a-Al2O3 slab with 7.2 surface OH per nm², MoF6 adsorbed on a full inhibitor layer of butylphosphonic acid (bound by BuPO3H2 + OH* → PC4H10O3* + H2O; 5.4 per nm²), slab cell with a surface area of 1.11 nm²; optB88-vdW//r²SCAN+rVV10 (remark: not checked against measurements; one patch of a glass that a learned potential made; the reference layer relaxed to a lower form; the slab has a lower form); E_ads of the molecule (negative = bound) -0.49 eV
methyl-functionalized amorphous SiO2 (model of SiOCH) with 2.8 Si-CH3/nm² and 1.4 OH/nm², tetrakis(dimethylamido)molybdenum adsorbed, slab cell with a surface area of 1.45 nm²; HSE06-D3(BJ)//r²SCAN+rVV10 (remark: not checked against measurements; one patch of a glass that a learned potential made; the slab may have a lower form); E_ads of the molecule (negative = bound) -1.02 eV
clean W(110), MoO2Cl2 adsorbed on a full inhibitor layer of trimethoxy(propyl)silane (bound by Si(nPr)(OMe)3 → SiC5H13O2* + CH2O* + ½ H2; 2.0 per nm²), slab cell with a surface area of 1.48 nm²; optB88-vdW//r²SCAN+rVV10 (remark: not checked against measurements; the adsorbed precursor is ionized, so this holds only at about one per cell; the reference layer relaxed to a lower form); E_ads of the molecule (negative = bound) -1.30 eV
clean Ru(0001), bis(cyclopentadienyl)ruthenium adsorbed on a full inhibitor layer of acetic acid (bound by AcOH → C2H3O2* + ½ H2; 7.6 per nm²), less one molecule per cell,, slab cell with a surface area of 1.57 nm²; r²SCAN+rVV10 (remark: not checked against measurements); E_ads of the molecule (negative = bound) -0.51 eV
a-Si3N4 surface bearing 4.3 NH2 groups and 4.3 NH groups per nm², Mo(CO)6 adsorbed on a full inhibitor layer of butanoic acid (bound by nPrCOOH + NH2* → C4H7O2* + NH3; 4.3 per nm²), slab cell with a surface area of 1.16 nm²; r²SCAN+rVV10 (remark: not checked against measurements; one patch of a glass that a learned potential made; the slab has a lower form); E_ads of the molecule (negative = bound) -0.51 eV
pristine TiN(100), (1-ethyl-1,4-cyclohexadiene)(ethylbenzene)ruthenium adsorbed on a full inhibitor layer of butanal (bound by butanal → C4H7O* + ½ H2; 5.6 per nm²), less one molecule per cell,, slab cell with a surface area of 1.78 nm²; rev-vdW-DF2//r²SCAN+rVV10 (remark: not checked against measurements); E_ads of the molecule (negative = bound) -0.58 eV